Calculated properties

Within r2SCAN meta-GGA, MgSn (P4/mmm) is found to have a volume of 23.5 Å3/atom.

Within r2SCAN meta-GGA, TiTaN2 (P4/mmm) is found to have a volume of 10.1 Å3/atom.